Simulation summary

DFT (r2SCAN) gives a substitutional Re impurity at the Ce site (Re_{Ce}) in cubic ceric oxide (remark: this charge state isn't settled) a Bader charge on Re for defect charge state q = +3 of 3.06 e, a Bader charge on Re for defect charge state q = +2 of 2.86 e, a Bader charge on Re for defect charge state q = +1 of 2.63 e and a Bader charge on Re for defect charge state q = -1 of 2.52 e.